{"compound": "ordered Ba0.5Ca0.5CuP", "space_group": "No. 164", "method": "r2SCAN-L", "density of states within about 0.2 eV of the Fermi level [states/eV per atom]": 0.142}
{"compound": "Ir2In2B", "space_group": "No. 71", "method": "DFT-HSE06", "volume [Å³ per atom]": 15.8}
{"compound": "wurtzite MnO", "method": "HISS", "remark": "not the ground state", "net magnetic moment [μB per atom]": 2.50}
{"compound": "Mg3Rh2Ir", "space_group": "No. 65", "method": "DFT-r2SCAN", "electron-phonon coupling constant λ": 0.221, "electrons' mean free path at 300 K [nm]": 14.63}
{"compound": "SbN9", "space_group": "R-3", "system": "at 8 GPa", "method": "r2SCAN+D3(BJ)", "change in volume [%]": -18.53}
{"compound": "SnSb2Te4", "space_group": "No. 166", "system": "uniaxially strained by -1.5% along [1-100]", "method": "rVV10", "energy relative to the unstrained cell [meV/atom]": 1.176, "uniaxial stress, positive in tension [GPa]": -0.730}
{"compound": "BaPdSnSi2", "space_group": "No. 107", "system": "applied [001]–[110] shear of +1.5%", "method": "OFR2", "density of states within about 0.2 eV of the Fermi level [states/eV per atom]": 0.359, "energy relative to the unstrained cell [meV/atom]": 0.797, "shear stress [GPa]": 0.697}
{"compound": "BaVZnF6", "space_group": "P312", "method": "TASK", "largest spin moment on one atom [μB]": 2.801}
{"compound": "CsBe4As3", "space_group": "No. 123", "method": "M08-HX", "computed smallest direct gap [eV]": 3.358}
{"compound": "ordered Cd0.2Zn0.8Se0.8Te0.2", "space_group": "No. 160", "system": "+0.8% (11-20) biaxial strain", "method": "DFT-r2SCAN", "lattice constant a [Å]": 4.132, "lattice constant c [Å]": 51.53, "density [g/cm³]": 5.382, "mean distance to the nearest neighbour [Å]": 2.507, "shortest distance from Te to its first shell of neighbours [Å]": 2.643, "longest distance from Te to its first shell of neighbours [Å]": 2.746}
{"compound": "BeZnTe2", "space_group": "No. 122", "method": "r2SCAN+D4", "remark": "doubtful: it includes the strain energy of another functional's geometry", "formation energy [eV per atom]": -0.51}
{"compound": "YCr2Ga2C", "space_group": "No. 123", "method": "PET-OMat-S (machine-learned potential)", "elastic constant C44 [GPa]": 82.71, "Poisson's ratio (Hill average)": 0.226, "longitudinal speed of sound in a polycrystal [km/s]": 6.233, "transverse speed of sound in a polycrystal [km/s]": 3.707, "elastic Debye temperature [K]": 499.8}
{"compound": "MnRuAs4", "space_group": "No. 10", "method": "DFT-r2SCAN", "remark": "doubtful; without LO-TO splitting", "highest zone-center phonon frequency [cm⁻¹]": 293}
{"compound": "Cu2AlBSe4", "space_group": "No. 82", "method": "AM05", "formation energy [eV per atom]": -0.30}
{"compound": "CuO", "space_group": "No. 131", "system": "uniaxially strained by -1.2% along [001]", "method": "DFT-PBEsol", "resistivity times mean free path, ρλ (in the basal plane) [10⁻¹⁶ Ω m²]": 15.63, "resistivity times mean free path, ρλ (along c) [10⁻¹⁶ Ω m²]": 8.024, "energy relative to the unstrained cell [meV/atom]": 1.114, "uniaxial stress, positive in tension [GPa]": -2.842}
{"compound": "CaZn2SiGe", "space_group": "No. 63", "method": "DFT-r2SCAN", "density [g/cm³]": 4.873, "mean distance to the nearest neighbour [Å]": 2.599, "lattice constant a [Å]": 5.992, "lattice constant b [Å]": 10.34, "lattice constant c [Å]": 5.972, "mean distance from Si to its 5 nearest neighbours [Å]": 2.473}
{"compound": "chalcopyrite LiGaSe2", "method": "DFT (LDA)", "remark": "without LO-TO splitting", "highest zone-center phonon frequency [cm⁻¹]": 364}
{"compound": "TiTaW2", "space_group": "No. 47", "method": "DFT-PBEsol", "volume [Å³ per atom]": 16.1}
{"compound": "TiAg3Te4", "space_group": "No. 215", "method": "DFT-PBEsol", "density of states within about 0.2 eV of the Fermi level [states/eV per atom]": 0.909, "shear modulus (Hill average) [GPa]": 3.53, "Young's modulus (Hill average) [GPa]": 9.85, "elastic constant C11 [GPa]": 28.15, "elastic constant C12 [GPa]": 9.34, "elastic constant C44 [GPa]": 1.57}
{"compound": "ordered Ba0.5Ca0.5AuP", "space_group": "No. 12", "method": "DFT-r2SCAN", "density of states within about 0.4 eV of the Fermi level [states/eV per atom]": 0.140, "highest zone-centre vibration of the computed cell [cm⁻¹]": 299.8}
{"compound": "GdNi4In", "space_group": "No. 216", "method": "DFT-r2SCAN", "lowest optical phonon at the zone centre (negative if imaginary) [cm⁻¹]": 113.4}
{"compound": "TaRu5Si4", "space_group": "P4/mmm", "system": "-0.75% biaxial strain in the (110) plane", "method": "DFT-r2SCAN", "remark": "doubtful", "energy relative to the unstrained cell [meV/atom]": 1.802}
{"compound": "CaV2PdO8", "space_group": "No. 147", "method": "r2SCAN+D3(BJ)-ATM", "remark": "without LO-TO splitting", "highest zone-center phonon frequency [cm⁻¹]": 981}
{"compound": "V7Cr", "space_group": "I4/mmm", "system": "+1.5% biaxial strain in the (001) plane", "method": "DFT-HSE06", "computed band gap [eV]": 0.00}
{"compound": "Mg3RuGa3Ge2", "space_group": "No. 189", "method": "DFT (LDA)", "formation energy [eV per atom]": -0.24}
{"compound": "Lu3CuO6", "space_group": "No. 2", "system": "uniaxially strained by +3% along [100]", "method": "TASK", "computed band gap [eV]": 0.84}
{"compound": "Nb5Sn", "space_group": "Cmmm", "method": "DFT-HSE06", "lowest optical phonon at the zone centre (negative if imaginary) [cm⁻¹]": 96.45}
{"compound": "FeRuRhGe", "space_group": "No. 216", "method": "HISS", "density of states within about 0.2 eV of the Fermi level [states/eV per atom]": 0.186, "spin polarisation near the Fermi level [%]": 96.78, "largest spin moment on one atom [μB]": 3.634}
{"compound": "ordered Ga0.6In0.4As0.8Sb0.2", "space_group": "No. 44", "method": "SCAN", "remark": "doubtful: it includes the strain energy of another functional's geometry", "formation energy [eV per atom]": -0.28}
{"compound": "BaSrCaS3", "space_group": "No. 12", "method": "DFT-PBEsol", "bulk modulus [GPa]": 52}
{"compound": "ordered Ba0.5Sr0.25Ca0.25CO3", "space_group": "No. 6", "method": "mBEEF", "volume [Å³ per atom]": 14.5}
{"compound": "MgTe", "space_group": "No. 216", "system": "uniaxially strained by +1% along [110]", "lab value": "unstrained MgTe (zincblende, F-43m): band gap = 3.4 eV (direct, low temperature)", "method": "DSH", "computed band gap [eV]": 3.67}